Simulation summary

crystal  case  functional  formation energy E_f of the defect with charge 0 for a Fermi level at the top of the valence band [eV]  formation energy E_f of the defect with charge -1 for a Fermi level at the top of the valence band [eV]  formation energy E_f of the defect with charge -2 for a Fermi level at the top of the valence band [eV]
layered lithium niobite  vacant O site, growth conditions giving the lowest defect formation energy  r2SCAN with HSE06 band edges  0.95  2.60  4.77